Relaxed structures from a DFT study of the aqueous cleavage of the Si-As bond of SiF3-AsH2 (a cluster model of arsenic-doped silicon) by F⁻; 3 further explicit waters

They can include metastable forms and fragments. Learned potentials proposed many of the starting structures.

The reactants' complex (1 As, 4 F, 8 H, 3 O and 1 Si atoms, charge -1, singlet), relaxed in B3LYP-D4 in a continuum of water:
17
pbc="F F F"
F -1.966 0.526 -1.443
Si -0.592 0.175 -2.201
F -0.522 -1.431 -2.138
F -0.894 0.506 -3.741
As 1.25 1.339 -1.361
F -0.149 -0.526 2.063
O 0.417 -2.607 0.628
O -2.311 0.812 1.575
O 1.697 1.252 2.445
H 1.538 0.175 -0.422
H 2.088 0.742 -2.489
H 0.147 -2.399 -0.278
H 0.191 -1.792 1.159
H -1.48 0.288 1.753
H -2.372 0.846 0.609
H 1.966 1.532 1.558
H 0.992 0.562 2.284

The products' complex (1 As, 4 F, 8 H, 3 O and 1 Si atoms, charge -1, singlet), relaxed in B3LYP-D4 in a continuum of water:
17
pbc="F F F"
F 0.645 1.267 -0.062
Si -0.514 1.432 -1.329
F -1.566 1.669 -2.629
F -0.548 3.043 -1.019
As 0.982 -2.515 -0.671
F 0.639 0.91 -2.373
O -1.581 0.404 -0.614
O 0.582 1.153 2.65
O -1.04 -0.932 1.756
H 2.134 -1.663 -1.189
H 0.155 -2.332 -1.936
H 1.605 -3.82 -1.152
H 0.08 1.889 3.033
H 0.642 1.357 1.693
H -1.328 -0.02 0.24
H -0.409 -1.574 1.384
H -0.478 -0.269 2.219

An intermediate (1 As, 4 F, 8 H, 3 O and 1 Si atoms, charge -1, singlet), relaxed in B3LYP-D4 in a continuum of water:
17
pbc="F F F"
F -1.576 2.396 -1.167
Si -0.926 1.661 0.22
F -1.526 2.862 1.165
F 0.599 2.008 -0.321
As -1.967 -0.403 -0.336
F -0.212 0.946 1.623
O 1.306 -1.339 1.689
O 2.246 0.306 -1.98
O 1.125 -2.044 -0.971
H -3.314 0.201 -0.704
H -2.384 -0.765 1.081
H 0.861 -1.963 2.283
H 0.754 -0.53 1.715
H 1.881 -0.551 -1.66
H 1.75 0.969 -1.472
H 1.197 -1.854 -0.004
H 0.183 -1.898 -1.161

An intermediate (1 As, 4 F, 8 H, 3 O and 1 Si atoms, charge -1, singlet), relaxed in B3LYP-D4 in a continuum of water:
17
pbc="F F F"
F -2.921 0.036 -0.498
Si -1.446 -0.15 0.308
F -2.114 -1.215 1.45
F -0.986 -1.455 -0.658
As -1.87 1.768 1.799
F -0.655 0.915 -0.806
O 0.309 -0.454 1.166
O 1.176 0.043 -2.605
O 2.316 -1.086 -0.403
H -1.488 1.106 3.122
H -0.511 2.455 1.674
H 0.607 0.305 1.695
H 1.079 -0.715 0.56
H 2.013 -0.733 -1.279
H 0.461 0.413 -2.041
H 2.387 -2.046 -0.522
H 1.643 0.814 -2.961

An intermediate (1 As, 4 F, 8 H, 3 O and 1 Si atoms, charge -1, singlet), relaxed in B3LYP-D4 in a continuum of water:
17
pbc="F F F"
F -2.739 -0.539 1.961
Si -1.641 -0.522 0.729
F -0.473 0.12 1.84
F -2.84 -1.155 -0.328
As -0.285 -2.456 0.409
F 1.496 0.174 -2.869
O 2.104 0.875 1.333
O -1.563 0.921 -0.136
O 0.93 1.642 -1.02
H 1.034 -1.707 0.293
H -0.487 -2.534 -1.098
H 2.658 0.087 1.219
H 0.006 1.437 -0.729
H 1.26 0.776 -2.09
H -2.169 0.946 -0.892
H 1.229 0.527 1.607
H 1.479 1.408 -0.229

A reactant or product on its own (1 As, 3 F, 2 H and 1 Si atoms, singlet), relaxed in B3LYP-D4 in a continuum of water:
7
pbc="F F F"
F -1.3 -0.62 1.153
Si 0.124 0.01 0.76
F 0.195 1.382 1.59
F 1.194 -0.956 1.465
As 0.564 0.317 -1.513
H 0.035 -1.089 -1.782
H -0.812 0.956 -1.673
